DFT results

PET-OMat-S (machine-learned potential) run on hafnium niobium tungsten nitride HfNb2WN2 [P4mm] finished: V/N = 13.6 A^3/atom